With transition-state theory on rev-vdW-DF2//r2SCAN+rVV10, we obtain for tricarbonyl(trimethylenemethane)ruthenium adsorbed on β-Si3N4(0001) with 6.0 OH/nm² and 6.0 NH/nm² (supercell area of 1.50 nm²) (remark: not checked against measurements; the slab has a lower form) a log10 k_des (k_des in s⁻¹) for desorption of the intact molecule at 150 °C of 12.6. Calculations on MoO2Cl2 adsorbed on a full inhibitor layer of (dimethylamino)trimethylsilane (bound by SiMe3(NMe2) + H* → SiC3H9* + C2H7N; 2.8 per nm²), less one molecule per cell, on amorphous SiO2 surface bearing 4.1 OH groups per nm² (supercell area of 1.45 nm²) with transition-state theory on r2SCAN+rVV10 (remark: not checked against measurements; one patch of a glass that a learned potential made; the slab has a lower form; with estimated vibrations) yield a log10 k_des (k_des in s⁻¹) for desorption of the intact molecule at 250 °C of 12.3. With transition-state theory on rev-vdW-DF2//r2SCAN+rVV10, we obtain for HfCl4 adsorbed on a full inhibitor layer of acetic acid (bound by AcOH + OH* → C2H3O2* + H2O; 5.6 per nm²) on Cu2O(100) slab with 5.6 bridge-bonded OH per nm² (native Cu oxide model) (supercell area of 1.43 nm²) (remark: not checked against measurements; with estimated vibrations) a log10 k_des (k_des in s⁻¹) for desorption of the intact molecule at 250 °C of 4.2. With transition-state theory on rev-vdW-DF2//r2SCAN+rVV10, we obtain for bis(ethylcyclopentadienyl)ruthenium adsorbed on a full inhibitor layer of pyridine (bound by pyridine → C5H4N* + ½ H2; 4.5 per nm²), less one molecule per cell, on clean TiN(100) (supercell area of 1.78 nm²) (remark: not checked against measurements; its electronic state is in doubt; with estimated vibrations) a log10 k_des (k_des in s⁻¹) for desorption of the intact molecule at 150 °C of 12.7. With transition-state theory on r2SCAN+rVV10, we obtain for (cyclopentadienyl)tris(dimethylamido)hafnium adsorbed on a full inhibitor layer of ethanol (bound by EtOH → C2H5O* + ½ H2; 5.7 per nm²), less one molecule per cell, on clean Ru(0001) (supercell area of 1.57 nm²) (remark: not checked against measurements; with estimated vibrations) a log10 k_des (k_des in s⁻¹) for desorption of the intact molecule at 150 °C of 12.1. Calculations on bis(ethylcyclopentadienyl)ruthenium adsorbed on a full inhibitor layer of ethanethiol (bound by EtSH → C2H5S* + ½ H2; 6.1 per nm²) on clean Cu(111) (supercell area of 1.48 nm²) with transition-state theory on optB88-vdW//r2SCAN+rVV10 (remark: not checked against measurements; with estimated vibrations) yield a log10 k_des (k_des in s⁻¹) for desorption of the intact molecule at 150 °C of 12.1. With transition-state theory on optB88-vdW//r2SCAN+rVV10, we obtain for (dimethylamino)trimethylsilane adsorbed on H/Si(110) (1 H on each first-layer Si) (supercell area of 1.25 nm²) (remark: not checked against measurements) a log10 k_des (k_des in s⁻¹) for desorption of the intact molecule at 150 °C of 10.9, a log10 k_des (k_des in s⁻¹) for desorption of the intact molecule at 250 °C of 12.0 and a log10 k_des (k_des in s⁻¹) for desorption of the intact molecule at 350 °C of 12.8. Calculations on H2 adsorbed on amorphous WO3 with 4.1 OH per nm² (a model of tungsten's native oxide) (1.46 nm² cell) with transition-state theory on optB88-vdW//r2SCAN+rVV10 (remark: not checked against measurements; one patch of a glass that a learned potential made) yield a log10 k_des (k_des in s⁻¹) for desorption of the intact molecule at 450 °C of 13.1. Calculations on H2 adsorbed on AlN(0001), with NH2 on three in four of the top Al atoms and NH3 on the rest, carrying the product of N-H* + Ru(EtCp)2 → N-Ru(EtCp)* + EtCpH (1.00 nm² cell) with transition-state theory on rev-vdW-DF2//r2SCAN+rVV10 (remark: not checked against measurements; the polar slab has an unscreened field; the precursor's own reaction is doubtful; the reference surface relaxed to a lower form) yield a log10 k_des (k_des in s⁻¹) for desorption of the intact molecule at 150 °C of 12.5, a log10 k_des (k_des in s⁻¹) for desorption of the intact molecule at 250 °C of 12.5, a log10 k_des (k_des in s⁻¹) for desorption of the intact molecule at 350 °C of 12.5 and a log10 k_des (k_des in s⁻¹) for desorption of the intact molecule at 450 °C of 12.4. With transition-state theory on optB88-vdW//r2SCAN+rVV10, we obtain for Mo(CO)6 adsorbed on a full inhibitor layer of pyridine (bound by pyridine → C5H4N* + ½ H2; 4.6 per nm²) on clean Mo(110) (supercell area of 1.54 nm²) (remark: not checked against measurements; with estimated vibrations) a log10 k_des (k_des in s⁻¹) for desorption of the intact molecule at 150 °C of 11.0, a log10 k_des (k_des in s⁻¹) for desorption of the intact molecule at 250 °C of 12.0 and a log10 k_des (k_des in s⁻¹) for desorption of the intact molecule at 350 °C of 12.7. Calculations on an inhibitor layer of imidazole (bound by imidazole → imidazole*) on amorphous Al2O3 surface bearing 7.2 OH groups per nm² (1.11 nm² periodic slab, molecular surface concentration 0.9 nm⁻²) with transition-state theory on ωB97M-V//r2SCAN+rVV10 (remark: r2SCAN+rVV10 missed its lab check on layers' densities and losses; one patch of a glass that a learned potential made; the slab has a lower form) yield a log10 k_des (k_des in s⁻¹) for desorption of the intact molecule at 150 °C of -0.1, a log10 k_des (k_des in s⁻¹) for desorption of the intact molecule at 250 °C of 3.2, a log10 k_des (k_des in s⁻¹) for desorption of the intact molecule at 350 °C of 5.5 and a log10 k_des (k_des in s⁻¹) for desorption of the intact molecule at 450 °C of 7.1. Calculations on MoO2Cl2 adsorbed on a full inhibitor layer of bis(dimethylamino)dimethylsilane (bound by SiMe2(NMe2)2 + H* → SiC4H12N* + C2H7N; 3.1 per nm²), less one molecule per cell, on amorphous Ta2O5 surface bearing 4.7 OH groups per nm² (supercell area of 1.27 nm²) with transition-state theory on optB88-vdW//r2SCAN+rVV10 (remark: not checked against measurements; a better pose may have been missed; one patch of a glass that a learned potential made; the slab has a lower form; with estimated vibrations) yield a log10 k_des (k_des in s⁻¹) for desorption of the intact molecule at 250 °C of 12.2. With transition-state theory on r2SCAN+rVV10, we obtain for trichloro(cyclopentadienyl)hafnium adsorbed on a full inhibitor layer of bis(dimethylamino)dimethylsilane (bound by SiMe2(NMe2)2 + H* → SiC4H12N* + C2H7N; 1.7 per nm²) on amorphous HfO2 surface bearing 6.7 OH groups per nm² (supercell area of 1.19 nm²) (remark: not checked against measurements; one patch of a glass that a learned potential made; with estimated vibrations) a log10 k_des (k_des in s⁻¹) for desorption of the intact molecule at 150 °C of 12.5. With transition-state theory on optB88-vdW//r2SCAN+rVV10, we obtain for tricarbonyl(trimethylenemethane)ruthenium adsorbed on a full inhibitor layer of acetylacetone (enol) (bound by Hacac + OH* → C5H7O2* + H2O; 3.0 per nm²) on hydroxylated monoclinic ZrO2(-111), with 4.5 bridging OH per nm² (1.33 nm² cell) (remark: not checked against measurements; with estimated vibrations) a log10 k_des (k_des in s⁻¹) for desorption of the intact molecule at 150 °C of 11.4 and a log10 k_des (k_des in s⁻¹) for desorption of the intact molecule at 250 °C of 12.6. Calculations on Mo(CO)6 adsorbed on a full inhibitor layer of butyltrihydroxysilane (bound by Si(nBu)(OH)3 → SiC4H11O3* + ½ H2; 5.4 per nm²) on bare W(110) (1.48 nm² cell) with transition-state theory on r2SCAN+rVV10 (remark: not checked against measurements; with estimated vibrations) yield a log10 k_des (k_des in s⁻¹) for desorption of the intact molecule at 150 °C of 12.8.